When tetragonal lithium magnesium zinc arsenide (Li₃Mg₂ZnAs₃) (No. 119) (bands: hse06, direction: fastest, kelvin: 300, field: 100, length: 50) is calculated with ensemble Monte Carlo (on r2SCAN's valleys corrected by HSE06), the maximum drift velocity of electrons is 1.27 10⁷ cm/s, the field at which electrons reach 90% of their maximum velocity is 80 kV/cm, the fall of the electrons' velocity between the field of its maximum and twice that field is 18 %, the drift velocity of electrons at 100 kV/cm is 1.25 10⁷ cm/s, the mean energy of electrons at 100 kV/cm is 0.191 eV and the mean velocity of electrons over their first 50 nm at 100 kV/cm is 1.26 10⁷ cm/s.